r²SCAN run on Ce3GeTe2 (C2/m), (001) surface finished: Ead (intact NH₃, r2SCAN) = -1.09 eV
r²SCAN run on Ga₄Ni₃Li (0001) (R3̄m, no. 166) finished: Ead (intact NH₃, r2SCAN) = -0.72 eV
r²SCAN run on La3Sn (Pm-3m), (111) surface finished: Ead (intact NH₃, r2SCAN) = -0.69 eV
r²SCAN run on Nb₅ZrC₅ (131) (Cm, no. 8) finished: Ead (intact NH₃, r2SCAN) = -1.00 eV
r²SCAN run on Ni₂LaCaGe₂ (0001) (P3̄m1, no. 164) finished: Ead (intact NH₃, r2SCAN) = -0.72 eV
r²SCAN run on Zn₃AuLa₂ (111) (Fmmm, no. 69) finished: Ead (intact NH₃, r2SCAN) = -0.79 eV
r²SCAN run on CrNb3S6 (P6322), (0001) surface finished: Ead (intact NH₃, r2SCAN) = -1.48 eV
r²SCAN run on Nd5AsS4 (I4/mmm), (001) surface finished: Ead (intact NH₃, r2SCAN) = -0.71 eV